rhombohedral Ca₂PI in No. 166, under biaxial strain of -2.4% in the (112̄0) plane, other dimensions fixed
functional: PBEsol
mean nearest-neighbour distance: 2.891 angstrom
shortest bond length from Ca to its first coordination sphere: 2.776 angstrom
distance from Ca to its farthest first-shell neighbor: 2.803 angstrom

tetragonal Ga₃P₂Sb in No. 119, at the lattice parameters of Ga₃As₂Sb
functional: PBEsol
mean nearest-neighbour distance: 2.491 angstrom
average nearest-neighbor distance at the 4-coordinate P site: 2.461 angstrom